First-principles data

PBEsol+SOC run on AgInSeS in R3m finished: calculated band gap = 0.0 eV
PBEsol0 run on ordered PbZnSe0.5Te1.5 in P-4m2, keeping the Cd2Zn2SeTe3 lattice finished: calculated band gap = 1.0 eV
DFT (r2SCAN) run on Pb2CdSn2S5 in R-3m, (0001) plane strained biaxially by +1%, remaining dimensions unchanged finished: calculated band gap = 0.5 eV
hybrid DFT (HSE06) run on Sr2RuS4 in I4/mmm, under 1 GPa finished: calculated band gap = 0.0 eV